Calculated properties

Crystal  Method  Remark  Result
the reaction Ti(C2H5)I3* → TiI3* + C2H5* on Al-terminated Al3Ti(110)  rev-vdW-DF2  the saddle has no imaginary mode on a rigid slab  Ti-C bond length in the transition state (breaking bond) 3.86 Å; net Bader charge of the adsorbate at the transition state -1.58 e; ZPVE correction to the forward barrier height -0.03 eV
reaction Ti(C2H5)F3* → TiF3* + C2H5* on Al-terminated γ-TiAl(110)  rev-vdW-DF2  -  Ti-C bond length in the transition state (breaking bond) 3.70 Å; magnitude of the imaginary vibrational wavenumber at the saddle point, slab kept rigid 87 cm^-1; net Bader charge of the adsorbate at the transition state -2.27 e; ZPVE correction to the forward barrier height -0.08 eV